C11H10O5 (P2_1) was studied in r²SCAN+rVV10, where its elastic constant (C46) equals 1.0 GPa.

Within r²SCAN, Y3RuZn (Fmmm) is found to have an elastic constant (C44) of 19.9 GPa, an elastic constant (C55) of 15.7 GPa and an elastic constant (C66) of 3.1 GPa.